Calculated properties

According to r2SCAN shifted to the HSE06 gap, K$_{2}$CdSi in Cmcm, No. 63 has a RI (long-wavelength limit) of 3.14, an electronic contribution to the dielectric constant of 9.84, a refractive index at 589 nm of 4.32, a long-wavelength refractive-index anisotropy of 0.627, a birefringence (λ = 589 nm) of 1.391 and a direct absorption onset at α = 1 μm⁻¹ of 0.83 eV.

According to r2SCAN+rVV10 shifted to the HSE06 gap, Ba8RhAs3Br4 in R-3m has a RI (long-wavelength limit) of 2.54, an electronic contribution to the dielectric constant of 6.45, a refractive index at 589 nm of 3.47, a long-wavelength refractive-index anisotropy of 0.087, a birefringence (λ = 589 nm) of 0.379 and a direct absorption onset at α = 1 μm⁻¹ of 2.06 eV.

According to r2SCAN shifted to the HSE06 gap, CoAlCr$_{4}$S$_{8}$ in F$\bar{4}$3m, No. 216 has a RI (long-wavelength limit) of 3.16, an electronic contribution to the dielectric constant of 9.97, a refractive index at 589 nm of 2.97, a direct absorption onset at α = 1 μm⁻¹ of 1.36 eV, a calculated absorption onset relative to the band gap of 0.08 eV and a direct absorption onset at α = 10 μm⁻¹ of 1.41 eV.

According to r2SCAN shifted to the HSE06 gap, YCu$_{3}$Se$_{3}$ in R$\bar{3}$, No. 148 has a RI (long-wavelength limit) of 2.97, an electronic contribution to the dielectric constant of 8.83, a refractive index at 589 nm of 3.49, a long-wavelength refractive-index anisotropy of 0.140, a birefringence (λ = 589 nm) of 0.307 and a direct absorption onset at α = 1 μm⁻¹ of 2.24 eV.

At the r2SCAN+rVV10 shifted to the HSE06 gap level, CsNa2TeCl in Cmcm shows a RI (long-wavelength limit) of 1.90, an electronic contribution to the dielectric constant of 3.59, a refractive index at 589 nm of 1.99, a long-wavelength refractive-index anisotropy of 0.061, a birefringence (λ = 589 nm) of 0.090 and a V-number of 13.

According to r2SCAN+rVV10 shifted to the HSE06 gap, Cs$_{3}$ScCl$_{6}$ in C2/c, No. 15 has a RI (long-wavelength limit) of 1.68, an electronic contribution to the dielectric constant of 2.83, a refractive index at 589 nm of 1.71, a long-wavelength refractive-index anisotropy of 0.006, a birefringence (λ = 589 nm) of 0.006 and a V-number of 41.

At the r2SCAN+rVV10 shifted to the HSE06 gap level, CoAu$_{3}$(NH$_{3}$)$_{6}$(CN)$_{6}$·2H$_{2}$O in P$\bar{1}$, No. 2 shows a RI (long-wavelength limit) of 1.82, an electronic contribution to the dielectric constant of 3.33, a refractive index at 589 nm of 1.88, a long-wavelength refractive-index anisotropy of 0.087, a birefringence (λ = 589 nm) of 0.090 and a V-number of 20.

At the r2SCAN+rVV10 shifted to the HSE06 gap level, Rb$_{3}$Sm$_{2}$TmTe$_{6}$ in C2/m, No. 12 shows a RI (long-wavelength limit) of 2.48, an electronic contribution to the dielectric constant of 6.13, a refractive index at 589 nm of 2.78, a long-wavelength refractive-index anisotropy of 0.161, a birefringence (λ = 589 nm) of 0.294 and a direct absorption onset at α = 1 μm⁻¹ of 2.80 eV.

At the r2SCAN+rVV10 shifted to the HSE06 gap level, CsSmTe$_{2}$ in R$\bar{3}$m, No. 166 shows a RI (long-wavelength limit) of 2.48, an electronic contribution to the dielectric constant of 6.13, a refractive index at 589 nm of 2.79, a long-wavelength refractive-index anisotropy of 0.125, a birefringence (λ = 589 nm) of 0.240 and a direct absorption onset at α = 1 μm⁻¹ of 2.70 eV.

According to r2SCAN+rVV10 shifted to the HSE06 gap, BaAgAs in P6$_{3}$/mmc, No. 194 has a RI (long-wavelength limit) of 3.42, an electronic contribution to the dielectric constant of 11.7, a refractive index at 589 nm of 4.25, a long-wavelength refractive-index anisotropy of 0.718, a birefringence (λ = 589 nm) of 0.944 and a direct absorption onset at α = 1 μm⁻¹ of 0.72 eV.

At the r2SCAN+U shifted to the HSE06 gap level, CoPO4 in Pnma shows a RI (long-wavelength limit) of 2.01, an electronic contribution to the dielectric constant of 4.02, a refractive index at 589 nm of 2.16, a long-wavelength refractive-index anisotropy of 0.311, a birefringence (λ = 589 nm) of 0.445 and a V-number of 6.6.

According to r2SCAN shifted to the HSE06 gap, LiAcIrO$_{5}$ in C2/c, No. 15 has a RI (long-wavelength limit) of 2.73, an electronic contribution to the dielectric constant of 7.48, a refractive index at 589 nm of 3.25, a long-wavelength refractive-index anisotropy of 0.054, a birefringence (λ = 589 nm) of 0.301 and a direct absorption onset at α = 1 μm⁻¹ of 1.79 eV.